Task: estimate the DFT-r2SCAN result for Cu5 Se2 Te2 (space group C2/m).
Answer: reflectivity for light of wavelength 450 nm 23 %, reflectivity for light of wavelength 550 nm 18 %, reflectivity for light of wavelength 633 nm 39 % and reflectivity for light of wavelength 650 nm 42 %

Task: estimate the DFT-r2SCAN result for CuCr2S4 (space group Fd-3m).
Answer: reflectivity for light of wavelength 450 nm 35 %, reflectivity for light of wavelength 550 nm 34 %, reflectivity for light of wavelength 633 nm 32 % and reflectivity for light of wavelength 650 nm 32 %

Task: estimate the DFT-r2SCAN result for Ni3 Pd1 Ti8 (space group P4/mmm).
Answer: reflectivity for light of wavelength 450 nm 50 %, reflectivity for light of wavelength 550 nm 59 %, reflectivity for light of wavelength 633 nm 60 % and reflectivity for light of wavelength 650 nm 60 %

Task: estimate the DFT-r2SCAN result for Sr2Cu5Al5 (space group Pmmm).
Answer: reflectivity for light of wavelength 450 nm 58 %, reflectivity for light of wavelength 550 nm 60 %, reflectivity for light of wavelength 633 nm 59 % and reflectivity for light of wavelength 650 nm 59 %

Task: estimate the r²SCAN+rVV10 result for Ag1 Au1 Bi2 Sr2 (space group P3m1).
Answer: reflectivity for light of wavelength 450 nm 52 %, reflectivity for light of wavelength 550 nm 61 %, reflectivity for light of wavelength 633 nm 51 % and reflectivity for light of wavelength 650 nm 49 %

Q: What does DFT-r2SCAN give for YPd5As (space group P4/mmm)?
A: The reflectivity for light of wavelength 450 nm is 50 %, the reflectivity for light of wavelength 550 nm is 62 %, the reflectivity for light of wavelength 633 nm is 61 % and the reflectivity for light of wavelength 650 nm is 60 %.

Task: estimate the DFT-r2SCAN result for Y3CoC4 (space group P-1).
Answer: reflectivity for light of wavelength 450 nm 42 %, reflectivity for light of wavelength 550 nm 46 %, reflectivity for light of wavelength 633 nm 48 % and reflectivity for light of wavelength 650 nm 50 %

Task: estimate the DFT-r2SCAN result for Pt1 Rh3 Sc4 (space group R$\bar{3}$m).
Answer: reflectivity for light of wavelength 450 nm 28 %, reflectivity for light of wavelength 550 nm 43 %, reflectivity for light of wavelength 633 nm 58 % and reflectivity for light of wavelength 650 nm 59 %

Task: estimate the DFT-r2SCAN result for C5 Ni1 Ti7 (space group Cmcm).
Answer: reflectivity for light of wavelength 450 nm 46 %, reflectivity for light of wavelength 550 nm 47 %, reflectivity for light of wavelength 633 nm 48 % and reflectivity for light of wavelength 650 nm 49 %

Task: estimate the DFT-r2SCAN result for Cr2 Dy1 Ge2 (space group I4/mmm).
Answer: reflectivity for light of wavelength 450 nm 39 %, reflectivity for light of wavelength 550 nm 53 %, reflectivity for light of wavelength 633 nm 50 % and reflectivity for light of wavelength 650 nm 49 %

Q: What does DFT-r2SCAN give for Co1 Ge1 Rh1 Ti1 (space group F$\bar{4}$3m)?
A: The reflectivity for light of wavelength 450 nm is 51 %, the reflectivity for light of wavelength 550 nm is 55 %, the reflectivity for light of wavelength 633 nm is 50 % and the reflectivity for light of wavelength 650 nm is 49 %.

Task: estimate the DFT-r2SCAN result for Au1 Ca1 Cu4 (space group F$\bar{4}$3m).
Answer: reflectivity for light of wavelength 450 nm 55 %, reflectivity for light of wavelength 550 nm 57 %, reflectivity for light of wavelength 633 nm 60 % and reflectivity for light of wavelength 650 nm 60 %

Q: What does DFT-r2SCAN give for Al3 Sb3 Ti10 (space group P$\bar{6}$2m)?
A: The reflectivity for light of wavelength 450 nm is 42 %, the reflectivity for light of wavelength 550 nm is 53 %, the reflectivity for light of wavelength 633 nm is 58 % and the reflectivity for light of wavelength 650 nm is 59 %.

Q: What does r²SCAN+rVV10 give for Se2 Ti1 (space group P6$_3$mc)?
A: The reflectivity for light of wavelength 450 nm is 29 %, the reflectivity for light of wavelength 550 nm is 31 %, the reflectivity for light of wavelength 633 nm is 48 % and the reflectivity for light of wavelength 650 nm is 50 %.

Task: estimate the DFT-r2SCAN result for Mo6 S8 Sm1 (space group R$\bar{3}$).
Answer: reflectivity for light of wavelength 450 nm 40 %, reflectivity for light of wavelength 550 nm 45 %, reflectivity for light of wavelength 633 nm 45 % and reflectivity for light of wavelength 650 nm 45 %

Task: estimate the DFT-r2SCAN result for YRhPdSn (space group F-43m).
Answer: reflectivity for light of wavelength 450 nm 42 %, reflectivity for light of wavelength 550 nm 41 %, reflectivity for light of wavelength 633 nm 48 % and reflectivity for light of wavelength 650 nm 50 %

Task: estimate the DFT-r2SCAN result for NiInGa4 (space group P21/m).
Answer: reflectivity for light of wavelength 450 nm 71 %, reflectivity for light of wavelength 550 nm 73 %, reflectivity for light of wavelength 633 nm 75 % and reflectivity for light of wavelength 650 nm 76 %

Task: estimate the DFT-r2SCAN result for Ni12 P7 Yb2 (space group P$\bar{6}$).
Answer: reflectivity for light of wavelength 450 nm 40 %, reflectivity for light of wavelength 550 nm 48 %, reflectivity for light of wavelength 633 nm 52 % and reflectivity for light of wavelength 650 nm 53 %

Q: What does DFT-r2SCAN give for Al1 Pd2 Sn4 (space group R$\bar{3}$m)?
A: The reflectivity for light of wavelength 450 nm is 68 %, the reflectivity for light of wavelength 550 nm is 71 %, the reflectivity for light of wavelength 633 nm is 68 % and the reflectivity for light of wavelength 650 nm is 66 %.

Task: estimate the DFT-r2SCAN result for Ga1 In1 Ni2 (space group P4/mmm).
Answer: reflectivity for light of wavelength 450 nm 39 %, reflectivity for light of wavelength 550 nm 49 %, reflectivity for light of wavelength 633 nm 48 % and reflectivity for light of wavelength 650 nm 47 %

Task: estimate the DFT-r2SCAN result for Au3 Ba2 Zn1 (space group Fmmm).
Answer: reflectivity for light of wavelength 450 nm 45 %, reflectivity for light of wavelength 550 nm 53 %, reflectivity for light of wavelength 633 nm 51 % and reflectivity for light of wavelength 650 nm 49 %

Q: What does DFT-r2SCAN give for Hf1 Ir2 Sc2 (space group P$\bar{3}$m1)?
A: The reflectivity for light of wavelength 450 nm is 51 %, the reflectivity for light of wavelength 550 nm is 53 %, the reflectivity for light of wavelength 633 nm is 50 % and the reflectivity for light of wavelength 650 nm is 49 %.

Task: estimate the DFT-r2SCAN result for Rh4B3 (space group R-3m).
Answer: reflectivity for light of wavelength 450 nm 45 %, reflectivity for light of wavelength 550 nm 49 %, reflectivity for light of wavelength 633 nm 52 % and reflectivity for light of wavelength 650 nm 53 %

Q: What does DFT-r2SCAN give for Se6 Sn1 Ta3 (space group P6$_3$/mcm)?
A: The reflectivity for light of wavelength 450 nm is 37 %, the reflectivity for light of wavelength 550 nm is 33 %, the reflectivity for light of wavelength 633 nm is 37 % and the reflectivity for light of wavelength 650 nm is 37 %.